{"compound": "LaN2Y", "space_group": "C2/m", "method": "PBE", "lattice constant a [Å]": 11.97, "lattice constant b [Å]": 3.606, "lattice parameter c [Å]": 6.305, "mass density [g/cm3]": 6.349, "average distance from each atom to its closest neighbor [Å]": 2.481}
{"compound": "CoNi3Si4", "space_group": "Pm", "system": "at 8 GPa", "method": "PBE", "lattice constant a [Å]": 5.222, "lattice constant b [Å]": 3.120, "lattice parameter c [Å]": 5.691, "mass density [g/cm3]": 6.221, "average distance from each atom to its closest neighbor [Å]": 2.259, "min. Si–1NN distance [Å]": 2.246}
{"compound": "HfSe4Ta", "space_group": "P2/m", "system": "(100)-plane biaxial strain: +2.4%", "method": "PBE+D3(BJ)", "lattice constant a [Å]": 6.033, "lattice constant b [Å]": 3.648, "lattice parameter c [Å]": 6.344, "mass density [g/cm3]": 8.032, "average distance from each atom to its closest neighbor [Å]": 2.628, "min. Se–1NN distance [Å]": 2.615}
{"compound": "C2SiTi", "space_group": "P6_3mc", "method": "PBE", "lattice constant a [Å]": 3.193, "lattice parameter c [Å]": 10.73, "mass density [g/cm3]": 3.506, "average distance from each atom to its closest neighbor [Å]": 1.940}